Calculated properties

Within r2SCAN+U+rVV10, Tl2SrVCl6 (R-3) is found to have a formation energy from the elements of -1.8 eV/atom.

Rb3CmSb2O6 (P-3m1, no. 164) was studied in r2SCAN meta-GGA, where its formation energy from the elements equals -2.1 eV/atom.

BaYAuTe3 (P2_1/m, no. 11) was studied in r2SCAN+rVV10, where its formation energy from the elements equals -1.4 eV/atom.

Within r2SCAN meta-GGA, ZrTi2GaC (P4/mmm, no. 123) is found to have a formation energy from the elements of -0.7 eV/atom.